Computed values

Crystal, Space group, System, Method, V/N [Å^3/atom]
ordered Zn0.5Hg0.5O, "C2/c, no. 15", -4.5% biaxial strain in the (001) plane, optPBE-vdW, 13.6
ScCoC2, Amm2, -, DFT (PBEsol), 10.2